First-principles data

Within DFT-r2SCAN, an O atom (bonded to 2 Ga and 1 Zn; 3.81 Å from the defect) (the lower in coupling of 2 such) at an O vacancy holding one H (charge -1; as H on metal; the missing O was bonded to 3 Ga; nearest metals Ga at 1.4 Å, In at 2.1 Å, Zn at 2.4 Å, Ga at 3.3 Å and Ga at 3.4 Å) in amorphous InGaZnO_x (In/Ga/Zn molar ratio 1/3/2) (remark: such values missed their lab check; a learned potential made the glass; metals trap two of the electrons, and in HSE06 such forms are almost never as stable as charge +1) is found to have an electric quadrupole coupling constant C_Q of the O-17 nucleus of -6.20 MHz and an EFG asymmetry parameter η of 0.69.